Computed values

We ran r2SCAN+rVV10 on melt-quenched amorphous Ge0.14Te0.86 (remark: a learned potential made the glass; the Young's modulus and mean coordination missed their lab checks) and found that its avg. bond length is 2.750 Å.